Computed values

Task: estimate the rSCAN result for an As-for-S substitution (site 1 of 3) in ZnCd4S3Se2 in Cm, No. 8 (1 of 9 replaced) (remark: doubtful: it includes the strain energy of another functional's geometry).
Answer: energy of substitution 2.52 eV

Q: What does DFT (PBE) give for MoSi3C4 in P-43m (remark: not the ground state)?
A: The ρ is 4.151 g cm⁻³, the average nearest-neighbour interatomic distance is 1.937 Å, the lattice parameter along the a axis is 4.503 Å, the mean separation ⟨d⟩ between silicon and its 4 closest neighbors is 1.923 Å and the mean separation ⟨d⟩ between molybdenum and its 4 closest neighbors is 2.036 Å.

Task: estimate the DFT (PBE) result for Br substituting for Te in SnGeSeTe in R3m (1 in 7) (remark: doubtful).
Answer: energy of substitution -0.17 eV

Q: What does rSCAN give for a neutral B interstitial in CaMgNi4 in F-43m (24-atom cell)?
A: The electronic density of states near the Fermi level (within about 0.4 eV) is 0.753 states/eV per atom.

Task: estimate the PBE+D3(BJ) result for a 2D sheet of zirconium tin sulfide ZrSnS4 in C2/m, No. 12 (thickness 1 layer).
Answer: energy of cleavage 0.35 J m⁻²

Q: What does SevenNet-0 (machine-learned potential) give for a (11-20) slab of NbZrCN in R3m, No. 160 (9.6 Å slab)?
A: The surface energy per unit area is 2.08 J m⁻².

Q: What does HSE06 hybrid DFT give for ordered Hf0.5Ti0.5S2 in Cmmm, No. 65?
A: The calculated lowest direct band-gap energy E_dir is 0.738 eV.

Task: estimate the DFT-LDA result for WMo3Se4S2Te2 in Pm (remark: doubtful: it includes the strain energy of another functional's geometry).
Answer: excess enthalpy over a mechanical mixture of Pm WMo3Se6Te2 and Pm WMo3S6Te2 -0.587 meV/atom

Task: estimate the DFT (PBEsol) result for the (11-20) surface of Cs2GeCS in P-6m2 (3.6 Å film) (remark: doubtful: the cells may differ in a second way, such as a distortion that only some of them made, so their differences needn't come from the stated change).
Answer: average nearest-neighbour interatomic distance 2.726 Å, film thickness (nucleus to nucleus) 2.839 Å and minimum nearest-neighbour distance 1.786 Å

Q: What does PET-MAD-S 1.6 (machine-learned potential) give for a neutral vacant W site (next to 5 S and 1 Se) in a sheet of MoW2S5Se (27-atom supercell, referenced to the pure elements)?
A: The E_form is 5.57 eV.

Task: estimate the DFT (PBE) result for a neutral Al-on-In antisite defect in indium gallium aluminum oxide In2GaAlO6 in P-6m2, No. 187 (30-atom supercell, referenced to the pure elements).
Answer: E_form -2.94 eV

Q: What does DFT (PBE) give for the magnesium cadmium tin oxide MgCdSn2O6 in Cm, No. 8?
A: The heat of formation is -1.68 eV atom⁻¹.

Task: estimate the DFT (PBE) result for a (001) slab of CrB-type vanadium monoboride in Cmcm, No. 63 (4.5 Å slab).
Answer: calculated bandgap energy 0.00 eV
In the lab, bulk VB (Cmcm) shows a band gap of 0 eV (metallic, no gap).

Q: What does rev-vdW-DF2 give for a (110) slab of Ir-Cu-Al compound IrCuAl2 in Cmme, No. 67 (8.7 Å slab)?
A: The electronic density of states near the Fermi level (within about 0.2 eV) is 0.385 states/eV per atom.

Task: estimate the PET-OMAD-S (machine-learned potential) result for a neutral vacant Ba site in K-Na-Ba compound KNa4Ba in P-6m2, No. 187 (36-atom supercell, referenced to the pure elements).
Answer: E_form 0.46 eV

Q: What does DFT (PBE) give for an Y-for-Zr substitution (site 2 of 2) in ordered Hf0.25Zr0.75O2 in P-4m2, No. 115 (1 of 12 replaced)?
A: The energy of substitution is 2.18 eV.

Task: estimate the r2SCAN meta-GGA result for a sheet of Pb4SeS3.
Answer: ionization potential (IP) 4.59 eV

Q: What does r2SCAN meta-GGA give for the (111) surface of Ir2P in Fm-3m (19.4 Å film)?
A: The WF is 5.03 eV.

Task: estimate the DFT (PBE) result for a (11-20) slab of InGaAsSb in R3m, No. 160 (6.5 Å slab).
Answer: ionization potential (IP) 4.65 eV

Task: estimate the DFT (PBEsol) result for the indium gallium oxide InGaO3 in R3c, No. 161.
Answer: ρ 7.002 g cm⁻³, average nearest-neighbour interatomic distance 1.978 Å, lattice parameter along the a axis 5.262 Å, c 13.80 Å and mean separation ⟨d⟩ between gallium and its 6 closest neighbors 2.023 Å

Q: What does PBE+D3 give for a (11-20) slab of Al2AsBi in P3m1, No. 156 (10.7 Å slab)?
A: The ionization potential (IP) is 4.55 eV.

Q: What does PET-OMAD-S (machine-learned potential) give for a (010) slab of Ca2Ge2Se3Te3 in Cm, No. 8 (4.8 Å slab)?
A: The surface energy per unit area is 0.26 J m⁻².

Task: estimate the DFT (PBEsol) result for a (010) slab of Ga3PAsSb in Cm, No. 8 (4.1 Å slab).
Answer: average nearest-neighbour interatomic distance 2.372 Å, film thickness (nucleus to nucleus) 3.045 Å and minimum nearest-neighbour distance 2.292 Å

Q: What does DFT (PBE) give for magnesium tin nitride in P-6m2, No. 187 (remark: doubtful)?
A: The electronic density of states near the Fermi level (within about 0.4 eV) is 0.075 states/eV per atom.

Task: estimate the GLLB-SC result for a thin (110)-oriented layer of indium phosphide (thickness ~13 Å, Sb replacing the outermost P atoms).
Answer: calculated bandgap energy 0.95 eV

Task: estimate the DFT (PBEsol) result for SnCSi6 in R3m, No. 160.
Answer: electronic density of states near the Fermi level (within about 0.2 eV) 0.110 states/eV per atom

Q: What does MACE-MPA-0+D3(BJ) (machine-learned potential) give for a neutral vacant Sb site (site 2 of 2) in Bi2Sb2S3Te3 in Cm, No. 8 (30-atom supercell, referenced to the pure elements)?
A: The E_form is 1.40 eV.

Task: estimate the HSEsol result for the (100) surface of AlPS4 in I-4 (5.5 Å film).
Answer: ionization potential (IP) 6.92 eV

Q: What does SCAN give for Ga4Al2P3Sb2As in Cm (remark: doubtful: it includes the strain energy of another functional's geometry)?
A: The excess enthalpy over a mechanical mixture of Cm Ga4Al2P3As3 and Cm Ga4Al2P3Sb3 is 2.585 meV/atom.

Task: estimate the HSE06@PBE result for a 2D sheet of ordered GaTe0.5Se0.5 (remark: doubtful).
Answer: ionization potential (IP) 5.95 eV

Task: estimate the DFT (PBEsol) result for a neutral vacant Ru site in Ru-Cu-Al compound RuCuAl4 in P4/mmm, No. 123 (calculated in a cell of 24 atoms).
Answer: electronic density of states near the Fermi level (within about 0.4 eV) 0.410 states/eV per atom

Q: What does DFT (PBE) give for Al3Ga2As2P3 in Cm, No. 8?
A: The mean separation ⟨d⟩ between phosphorus and its 4 closest neighbors is 2.396 Å.